Computed values

Calculations on the scandium-magnesium pair (Sc_Si–Mg_Si) in 4H-silicon carbide (4H polytype, charge 0, spin 3/2, on the hexagonal site of Si and the quasi-cubic site of Si, about Cs symmetry, nucleus: Sc with 4 C at 2.10 to 2.15 Å, part of the defect, 2.1 Å from the atom with the most spin) with DD-PBE0 on HSE06 geometries (remark: transition-metal guests' couplings missed their lab check; the ground state is unsure) yield an a_iso(⁴⁵Sc) of 7.14 MHz and a ⁴⁵Sc dipolar hyperfine coupling constant T (A∥ = a_iso + 2T) of 7.59 MHz.